{"formula": "CuReO4", "sg": "Cmcm", "xc": "r2SCAN's harmonic phonons", "ΔEg(ZPR) at fixed lattice constants with r²SCAN phonons [meV]": -81, "ΔEg(300 K) at fixed lattice parameters with r2SCAN phonons [meV]": -121}
{"formula": "CaFe2O4-type calcium gallate", "xc": "r2SCAN's harmonic phonons", "ΔEg(ZPR) at fixed lattice constants with r²SCAN phonons [meV]": -507, "ΔEg(300 K) at fixed lattice parameters with r2SCAN phonons [meV]": -590}
{"formula": "full-Heusler Fe2TaAl", "xc": "r2SCAN's harmonic phonons", "ΔEg(ZPR) at fixed lattice constants with r²SCAN phonons [meV]": -49, "ΔEg(300 K) at fixed lattice parameters with r2SCAN phonons [meV]": -82}